r²SCAN+rVV10 run on Sc₄O₄SeS in P6₃/mmc finished: magnetization M = 0.00 μB per atom
r²SCAN+rVV10 run on Y₄ON₃ in Pm3̄m finished: magnetization M = 0.00 μB per atom
r2SCAN meta-GGA run on Ta₃Zr₄C₃N₅ in Cm finished: magnetization M = 0.00 μB per atom
r²SCAN+rVV10 run on AuPd₃H₂ in Cmmm finished: magnetization M = 0.00 μB per atom
r2SCAN meta-GGA run on Al₂Co₂YC in P4/mmm (remark: the magnetic order is undecided) finished: magnetization M = 0.29 μB per atom
r2SCAN meta-GGA run on Be₄B₆O₁₂Te in I4̄3m finished: magnetization M = 0.00 μB per atom
r²SCAN+rVV10 run on TaO₅As in P4/n finished: magnetization M = 0.00 μB per atom
r2SCAN meta-GGA run on GaMg₂ in I4/mmm finished: magnetization M = 0.00 μB per atom
r2SCAN meta-GGA run on ZnIr₃B₂ in P6/mmm finished: magnetization M = 0.00 μB per atom
GGA-PBE run on AcPt3Ge2 in P6/mmm finished: magnetization M = 0.00 μB per atom
r2SCAN meta-GGA run on PtCs₂F₆ in Fm3̄m finished: magnetization M = 0.00 μB per atom
r²SCAN+rVV10 run on SnSrBaO₄ in I4mm finished: magnetization M = 0.00 μB per atom
r2SCAN meta-GGA run on ZnCs₄O₃ in Aea2 finished: magnetization M = 0.00 μB per atom
r2SCAN meta-GGA run on Zn₂Ir₂Ce in I4/mmm (remark: the magnetic order is undecided) finished: magnetization M = 0.20 μB per atom
r²SCAN+rVV10 run on TlSbF₈ in P2₁ finished: magnetization M = 0.00 μB per atom
r2SCAN meta-GGA run on orthorhombic As₂O₅ finished: magnetization M = 0.00 μB per atom
r2SCAN meta-GGA run on Ag11Sb in C2/m finished: magnetization M = 0.00 μB per atom
r2SCAN meta-GGA run on CuZrGeAs in P4/nmm finished: magnetization M = 0.00 μB per atom
GGA-PBE run on fcc Sc finished: magnetization M = 0.00 μB per atom
r2SCAN meta-GGA run on ULaSe₂ in R3̄m (remark: the magnetic order is undecided) finished: magnetization M = 0.80 μB per atom
r2SCAN meta-GGA run on Al₂ScBC₃ in P6₃/mmc finished: magnetization M = 0.00 μB per atom
r2SCAN meta-GGA run on Tm₃B₂N₄ in Immm (remark: 4f moments left out) finished: magnetization M = 0.00 μB per atom
r2SCAN meta-GGA run on Ni₄YCa in F4̄3m finished: magnetization M = 0.05 μB per atom
r2SCAN meta-GGA run on PtLaCaGe in Amm2 finished: magnetization M = 0.00 μB per atom
r²SCAN+rVV10 run on CeLi₂As₂ in P3̄m1 finished: magnetization M = 0.00 μB per atom
r2SCAN meta-GGA run on As₂O₃ in Cmc2₁ finished: magnetization M = 0.00 μB per atom
r2SCAN meta-GGA run on Pa₂Ba₂O₇ in Fd3̄m finished: magnetization M = 0.00 μB per atom
r2SCAN meta-GGA run on GaScRa₂O₅ in P6̄m2 finished: magnetization M = 0.00 μB per atom
r²SCAN+rVV10 run on OsBaO₅ in R32 finished: magnetization M = 0.00 μB per atom
r2SCAN meta-GGA run on CaSiN₂ in P2₁2₁2₁ finished: magnetization M = 0.00 μB per atom
r²SCAN+rVV10 run on GdBrCl2 in Cmcm (remark: the magnetic order is undecided) finished: magnetization M = 1.75 μB per atom
r2SCAN meta-GGA run on Ba2AgGe in Amm2 (remark: the magnetic order is undecided) finished: magnetization M = 0.15 μB per atom